First-principles data

Task: estimate the hybrid DFT (HSE06) result for Sr<sub>2</sub>HfSe<sub>4</sub> (Pbam) (on the lattice of Sr2HfS4).
Answer: computed smallest direct gap 1.552 eV

Task: estimate the MACE-MPA-0+D3(BJ) (machine-learned potential) result for Ca2Si3GeO10 (P-1).
Answer: volume 10.6 Å³/atom

Q: What does hybrid DFT (HSE06) give for MgCN<sub>2</sub> (R-3m) (+3% uniaxial strain along [0001], other dimensions held)?
A: The computed smallest direct gap is 5.925 eV.

Task: estimate the TASK result for AgF<sub>2</sub> (P2<sub>1</sub>/c) (-0.5% biaxial strain in the (001) plane).
Answer: density of states within about 0.2 eV of the Fermi level 0.406 states/eV per atom

Task: estimate the DFT (LDA) result for Mg3Hg2ZnTe6 (P3m1).
Answer: mean electron mass 0.05 m_e

Task: estimate the hybrid DFT (HSE06) result for ThSi2-type YSi2 (I41/amd) (-1.5% uniaxial strain along [100]).
Answer: lowest optical phonon at the zone centre (negative if imaginary) 102.8 cm⁻¹

Task: estimate the PET-OMAD-S+D3(BJ) (machine-learned potential) result for Ba<sub>3</sub>S<sub>2</sub>Te (P-3m1).
Answer: elastic constant C44 37.42 GPa, Poisson's ratio (Hill average) 0.268, longitudinal speed of sound in a polycrystal 3.880 km/s, transverse speed of sound in a polycrystal 2.184 km/s and elastic Debye temperature 224.3 K

Task: estimate the PET-OMat-S (machine-learned potential) result for Cd4MgZnSe5Te (Cm) (remark: without LO-TO splitting).
Answer: top optical phonon 279 cm-1

Task: estimate the r2SCAN+rVV10 result for Pt7Ni (Fm-3m) (+2% biaxial strain in the (001) plane, other dimensions held).
Answer: density of states within about 0.2 eV of the Fermi level 1.398 states/eV per atom, spin polarisation near the Fermi level -34.05 %, largest spin moment on one atom 1.160 μB, energy relative to the unstrained cell 19.78 meV/atom and mean in-plane stress, positive in tension 10.32 GPa

Task: estimate the DFT-PBEsol result for Rh<sub>10</sub>SnPb (C2/m) (remark: doubtful: it relaxed to a cell whose proportions differ from the given one's by over 8%).
Answer: bulk modulus 241 GPa

Q: What does PBEsol+D3(BJ) give for Hg2SnGeSb4 (I-4) (remark: doubtful: it includes the strain energy of another functional's geometry)?
A: The energy of formation is 0.14 eV/atom.

Task: estimate the DFT (r2SCAN) result for Bi<sub>2</sub>SiO<sub>5</sub> (Cmc2<sub>1</sub>).
Answer: volume 14.0 Å³/atom

Task: estimate the DFT (r2SCAN) result for δ-Pd<sub>2</sub>Al<sub>3</sub> (at 1.5 GPa).
Answer: density of states within about 0.2 eV of the Fermi level 0.213 states/eV per atom

Task: estimate the DFT-PBEsol result for K<sub>2</sub>OsO<sub>2</sub>Br<sub>2</sub>Cl<sub>2</sub> (Fmmm).
Answer: energy of formation -1.25 eV/atom

Q: What does DFT (LDA) give for Hg<sub>4</sub>Zn<sub>3</sub>Se<sub>2</sub>Te<sub>5</sub> (R3m)?
A: The energy of formation is -0.26 eV/atom.

Q: What does DFT-PBEsol give for TaW<sub>2</sub> (Cmme)?
A: The density of states within about 0.2 eV of the Fermi level is 0.502 states/eV per atom, the Drude plasma energy (mean over directions) is 6.417 eV and the resistivity times mean free path, ρλ (mean over directions) is 9.798 10⁻¹⁶ Ω m².

Task: estimate the DFT-PBEsol result for WMoCSi (Pmm2).
Answer: lowest optical phonon at the zone centre (negative if imaginary) 116.4 cm⁻¹

Q: What does GFN1-xTB (tight binding) give for Ga<sub>3</sub>P<sub>2</sub>As (Pmn2<sub>1</sub>)?
A: The volume is 23.0 Å³/atom.

Q: What does DFT (r2SCAN) give for MgZr<sub>2</sub>C (R3m)?
A: The density of states within about 0.2 eV of the Fermi level is 0.661 states/eV per atom, the mean Fermi velocity is 3.144 10⁵ m/s, the Drude plasma energy (mean over directions) is 3.425 eV, the Drude plasma energy (in the basal plane) is 3.831 eV, the Drude plasma energy (along c) is 2.418 eV and the resistivity times mean free path, ρλ (mean over directions) is 16.97 10⁻¹⁶ Ω m².

Q: What does OFR2 give for Ba<sub>2</sub>ScHfO<sub>6</sub> (Fm-3m)?
A: The volume is 14.4 Å³/atom.

Q: What does rev-vdW-DF2 give for Y<sub>2</sub>NiZn (Amm2)?
A: The energy of formation is -0.39 eV/atom.

Task: estimate the DFT (r2SCAN) result for ZrAgCuSn (F-43m).
Answer: computed band gap 0.00 eV

Q: What does DFT (r2SCAN) give for In<sub>3</sub>BN<sub>2</sub>P<sub>2</sub> (P-4m2) (+1.5% biaxial strain in the (001) plane)?
A: The strain normal to the (001) plane is -1.463 %.

Q: What does HISS give for AuLiIn<sub>2</sub>O<sub>4</sub> (P-6m2) (at 4 GPa)?
A: The computed smallest direct gap is 3.405 eV.